crystal & system & method & remark & stable charge with the Fermi level at the VBM of β-Ga2O3 [e] & stable charge with the Fermi level at the CBM of β-Ga2O3 [e] \\
\hline
O vacancy with added H near the interface of amorphous Al2O3 on β-Ga2O3(-201) & 1.1 Å into the β-Ga2O3 from interface 1 & HISS & one site in one model; shallow levels aren't counted; the passivant doesn't stay bonded at the defect; its depth differs with its charge & 3 & 1 \\